Crystal  Space group  System  measured  Functional  Remark  Result
infinite-layer CaCuO2  -  -  a = 3.85, c = 3.16 Å (tetragonal)  r²SCAN  -  cell parameter a 3.834 Å; c-axis length 3.163 Å; crystal density 4.845 g/cm3; nearest-neighbor distance averaged over all atoms 2.059 Å; minimum distance from Ca to its nearest neighbors 2.485 Å; d_max from Ca to its first coordination shell 2.485 Å
fcc iridium  -  -  a = 3.831 Å (fcc, 293 K), density = 22.4 g/cm³ (fcc, 293 K)  GGA-PBEsol  -  cell parameter a 3.834 Å; crystal density 22.65 g/cm3; nearest-neighbor distance averaged over all atoms 2.711 Å
Nb2Ti3Cu4  P-3m1  -  -  HSE06  -  formation energy per atom 0.15 eV per atom
NbNi2Si3  R3m  -  -  GGA-PBEsol  -  volume per atom 13.9 A^3/atom
C4H12Si  Pnma  under an applied pressure of 4 GPa  -  LDA  -  effective mass of electrons 0.61 m0
GdPtSi  I41md  -  -  r²SCAN  -  N(E) within ~0.2 eV of E_F 0.560 states/eV per atom; spin polarization near E_F 6.57 %; largest local magnetic moment (spin contribution) 6.826 μ_B
Ba3SrGe2O6  P-3m1  -  -  PET-OMat-S (machine-learned potential)  -  volume per atom 19.3 A^3/atom
Y2TaNbO8  Pnc2  under an applied pressure of 12 GPa  -  TPSS  doubtful  effective mass of electrons 1.09 m0
KCu2AsO4  I222  -  -  HSE06  -  effective mass of electrons 0.49 m0
LaFeSnN  P4/nmm  spins alternating (110) planes  -  HSE06  -  largest local magnetic moment (spin contribution) 2.933 μ_B
TiRuRhAl  F-43m  biaxial ε_∥ = +2.4%, (110) plane  -  GGA-PBEsol  -  N(E) within ~0.2 eV of E_F 0.086 states/eV per atom; E_strain 19.53 meV/atom; average in-plane stress (σ_xx + σ_yy)/2 (tensile > 0) 9.092 GPa
Ca4Al4P4CN3  I4mm  -  -  GGA-PBEsol  without LO-TO splitting  maximum zone-center phonon frequency (no LO-TO splitting) 918 cm^-1
Mn7In2O6  C2/m  -  -  r²SCAN+rVV10  -  magnetic moment per atom 2.07 μB/atom
B4N3P  Amm2  -  -  PET-OMAD-S (machine-learned potential)  -  volume per atom 7.3 A^3/atom
LiTaRuSi  F-43m  -  -  GGA-PBEsol  -  formation energy per atom -0.52 eV per atom
LaYScAlO6  R3  -1.5% uniaxial strain parallel to [11-20]  -  LDA  doubtful  directionally averaged hole effective mass (harmonic mean) 1.812 m0